First-principles data

When the bcc Mo(110) / D513 Pd2Al3(11-20) junction (bottom layer named first, 11:2 surface-cell coincidence, residual strain ≤ 0.6%, close-packed rows at 8° to those of the preceding crystal) is calculated with RPBE (remark: the same calculation in r2SCAN missed its lab check; an idealized interface), the work of adhesion (between the lower Mo and the upper Pd2Al3) is 2.73 J/m².

When the Ge PKA in cubic ordered Si0.5Ge0.5 in F-43m, #216 (single 17.2 eV recoil along [0.32 -0.48 1] in a 144-atom cell at 0 K, 4-fold Si coordination, launched 26° from the vector to a bonded neighbour, initial line of flight passing 1.1 Å from the Si atom 2.2 Å ahead) is calculated with RPBE on r2SCAN geometries (remark: not checked against measurements), the energy stored in the relaxed damage is 5.65 eV.